HSE06 predicts that vanadium at the Si position adjacent to a vacancy on the C sublattice in 4H-SiC (C(h) and Si(h) sites, total moment 1 μB at q = +2 and 2 μB at q = +1, metastable geometry at q = +2) (remark: such values missed their lab check) has a relaxation energy (charge +2, from the geometry of charge +1) of 0.35 eV, a Huang Rhys factor (charge +2, from the geometry of charge +1) of 6.1, an effective phonon energy (charge +2, along the +2/+1 configuration coordinate) of 48 meV, a relaxation energy (charge +1, from the geometry of charge +2) of 0.36 eV, a Huang Rhys factor (charge +1, from the geometry of charge +2) of 6.3 and an effective phonon energy (charge +1, along the +2/+1 configuration coordinate) of 48 meV.
PBEsol predicts that the band of the O-H stretch of OH bonded to Si (one mode per cell) at the reacting site after the step O-H* + HfCl4 → O-HfCl3* + HCl on α-quartz SiO2(10-10) slab with vicinal silanols at 7.6 per nm² (simulation cell of 1.3 nm²) (remark: not checked against measurements; the product may have lower forms) has an infrared intensity (per cell, field normal to the surface) of 44 km/mol.
binary-encounter-Bethe (BEB) theory on G0W0 levels//ωB97X-D3(BJ) predicts that gaseous TeOF4 (name: tetrafluorooxotellurium) (remark: not checked against measurements) has a total electron-impact ionization cross section at 15 eV of 0.155 Å², a total electron-impact ionization cross section at 20 eV of 1.29 Å², a total electron-impact ionization cross section at 30 eV of 4.15 Å², a total electron-impact ionization cross section at 50 eV of 7.34 Å², a total electron-impact ionization cross section at 70 eV of 8.69 Å² and a total electron-impact ionization cross section at 100 eV of 9.29 Å².
PBE0-D3(BJ)/SMD//B3LYP-D4 with 12 explicit outer waters predicts that the aqueous-phase conversion of [Ti(H2O)6]³⁺ to [Ti(SO4)(H2O)5]⁺ by uptake of SO4²⁻ and loss of H2O (ligand, in any protonation state: sulfate) (remark: the same calculation in ωB97M-V/SMD missed its lab check; the method's mean absolute error on like measurements is 3.3 log units) has a log10 of the binding constant at 25 °C of 6.5.
r2SCAN ΔSCF gives F at the S position adjacent to Ta at the Mo position (FS–TaMo) in 2H-MoS2 (2H polytype, at the measured lattice, charge 0, atom: F with 1 Ta at 2.19 Å, 2 Mo at 2.22 to 2.23 Å and 1 S at 2.81 Å, part of the defect) (remark: such values missed their lab check, which had only other elements) a core-level F 1s binding-energy shift (relative to F on S's site at charge -1) of 2.34 eV, an initial-state part of the F 1s shift (relative to F on S's site at charge -1) of 2.09 eV and a final-state (screening) part of the F 1s shift (relative to F on S's site at charge -1) of 0.25 eV.
PBEsol ΔSCF on HSE06 geometries gives a Si atom (bonded to 4 O at 1.58 to 1.73 Å; 2.6 Å from the defect's centre; 0.7 Å into the amorphous SiO2 from the interface) at an O vacancy (charge +2; 1.9 Å into the amorphous SiO2 from the interface) in a stack of m-HfO2(001) on a-SiO2 (remark: atoms' shifts narrowly missed their lab check; one small model of the interface; includes a wider rearrangement of the stack; the frozen core made Si's shifts 12% too large in test molecules; not converged with the cell's size) a core-level Si 2p binding-energy shift (relative to the same atom without the defect) of 0.61 eV and an initial-state part of the Si 2p shift (relative to the same atom without the defect) of 0.67 eV.
r2SCAN-D4/SMD//B3LYP-D4 gives the reaction of H3O⁺(aq) with the SiO2 model cluster Si(OH)F2-OSiH3 that hydrolyzes the Si–O bond (associative pathway, 6 additional explicit waters, etchant concentration 1 mol/L) (remark: this method missed its lab check; probably too high, as the hydronium must stay beside the bond) a Gibbs energy of the reactant complex relative to the separated reactants (25 °C) of 15.4 kJ/mol, a Gibbs energy of the first transition state relative to the separated reactants (Si-O forms, 25 °C) of 44.1 kJ/mol, a Gibbs energy of the first intermediate relative to the separated reactants (adduct, 25 °C) of 26.8 kJ/mol, a Gibbs energy of the second transition state relative to the separated reactants (H transfer, 25 °C) of 30.2 kJ/mol, a Gibbs energy of the second intermediate relative to the separated reactants (adduct, 25 °C) of 25.6 kJ/mol and a Gibbs energy of the third transition state relative to the separated reactants (H transfer, 25 °C) of 47.1 kJ/mol.
G0W0@ωB97X-D3(BJ)//ωB97X-D3(BJ) predicts that gaseous HfH(NMe2)2 (name: bis(dimethylamido)hydridohafnium) (remark: not checked against measurements) has a binding energy of occupied level 7 (counted from the highest, with levels of like energy grouped) of 13.2 eV, a binding energy of occupied level 8 (counted from the highest, with levels of like energy grouped) of 14.0 eV, a binding energy of occupied level 9 (counted from the highest, with levels of like energy grouped) of 15.2 eV, a binding energy of occupied level 10 (counted from the highest, with levels of like energy grouped) of 15.5 eV, a binding energy of occupied level 11 (counted from the highest, with levels of like energy grouped) of 15.6 eV and a binding energy of occupied level 12 (counted from the highest, with levels of like energy grouped) of 16.1 eV.